SevenNet-0 (machine-learned potential) gives MnFeCo20Cu2 (Amm2) a formation energy per atom of 0.0 eV/atom. AM05 gives CaPdCl4 (I4/mcm) a formation energy per atom of -1.5 eV/atom. DFT-PBEsol predicts that Tl2TeCl4I2 (I4/m) has a formation energy per atom of -0.7 eV/atom. rev-vdW-DF2 predicts that TiAsSe4 (P2/m) has a formation energy per atom of -0.6 eV/atom. MACE-MPA-0 (machine-learned potential) gives Ta3Ir4Ti (P4/mmm) a formation energy per atom of -0.7 eV/atom. rVV10 predicts that TiVPb2S8 (P-3m1) has a formation energy per atom of -0.6 eV/atom. DFT (r2SCAN) predicts that V2Rh (I4/mmm) has a formation energy per atom of -0.3 eV/atom. hybrid DFT (HSE06) predicts that Ta4IrAg3 (Pmmm) has a formation energy per atom of 0.2 eV/atom. vdW-DF3-opt2 predicts that AuHg2InS4 (Cm) (remark: doubtful: it includes the strain energy of another functional's geometry) has a formation energy per atom of -0.3 eV/atom. DFT-PBEsol predicts that Ta4Al2CN (P-31m) has a formation energy per atom of -0.7 eV/atom. DFT (r2SCAN) predicts that La5LuSb6 (C2/m) has a formation energy per atom of -1.5 eV/atom. When Al2Si2O7 (metakaolinite) is measured, the formation enthalpy is -3341 kJ/mol (298 K). DFT-PBEsol gives Al2Si2O7 (Fd-3m) a formation energy per atom of -2.8 eV/atom. DFT (LDA) gives Hf4ZrRh (P4/mmm) (remark: doubtful: it includes the strain energy of another functional's geometry) a formation energy per atom of -0.3 eV/atom. DFT (r2SCAN) gives Cs2NaRuC6N6 (Fm-3m) a formation energy per atom of -0.2 eV/atom. hybrid DFT (HSE06) predicts that ZrPt2S4Se2 (P3m1) (remark: doubtful: it includes the strain energy of another functional's geometry) has a formation energy per atom of -0.8 eV/atom. rMS-RPBEl predicts that Y4Co4InGa (C2) (FM) (remark: doubtful: it includes the strain energy of another functional's geometry) has a formation energy per atom of -0.3 eV/atom. RPA@r2SCAN predicts that NiCuO6 (R-3) has a formation energy per atom of 0.3 eV/atom. RPA@r2SCAN predicts that AlInS2 (R3m) has a formation energy per atom of -1.0 eV/atom. OFR2 gives Ti3VC4 (Cmmm) (remark: doubtful: it includes the strain energy of another functional's geometry) a formation energy per atom of -0.9 eV/atom. DFT (r2SCAN) gives MgBeMn4Se6 (P3m1) a formation energy per atom of -0.9 eV/atom. SOGGA predicts that HgSnGePAs (Pm) has a formation energy per atom of 0.0 eV/atom. SOGGA gives NbNiPt (Pma2) a formation energy per atom of -0.3 eV/atom. DFT-PBEsol predicts that HgIn2O4 (Fd-3m) has a formation energy per atom of -1.3 eV/atom. DFT (LDA) predicts that Rb2PbHfSe4 (P2/m) (remark: doubtful: it includes the strain energy of another functional's geometry) has a formation energy per atom of -1.1 eV/atom. BLYP gives HfZr2N (Cmmm) a formation energy per atom of -1.0 eV/atom. hybrid DFT (HSE06) predicts that Mo2MnS2Se4 (P3m1) (remark: not the ground state; doubtful: it includes the strain energy of another functional's geometry) has a formation energy per atom of -0.6 eV/atom. DFT-PBEsol predicts that Nb5WC3N3 (P3m1) has a formation energy per atom of -0.8 eV/atom. PET-OMat-S (machine-learned potential) gives Co4Ga3Pb (P4/mmm) a formation energy per atom of 0.0 eV/atom. SevenNet-0 (machine-learned potential) predicts that BaYAlO4 (Imma) has a formation energy per atom of -2.9 eV/atom. DFT-PBEsol predicts that Ga3AlNP3 (R3m) has a formation energy per atom of -0.3 eV/atom. hybrid DFT (HSE06) predicts that Sn3Ge3Se5Te (P4mm) (remark: doubtful: it includes the strain energy of another functional's geometry) has a formation energy per atom of -0.2 eV/atom. DFT-PBEsol predicts that KBiSeTe (R3m) has a formation energy per atom of -0.7 eV/atom.